Calculations on an In atom (bonded to 5 O at 2.09 to 2.25 Å; 2.4 Å from the defect's centre; 0.5 Å into the amorphous In3GaZn2O8 from the interface) at an O vacancy with added 2 H (charge +4; 2.1 Å into the amorphous In3GaZn2O8 from the interface) in a stack of amorphous HfO2 on amorphous In3GaZn2O8 with DFT-HSE06 (remark: one small model of the interface; includes a wider rearrangement of the stack; the passivant doesn't stay bonded at the defect) yield an In IAO charge (ground state) of 1.17 e.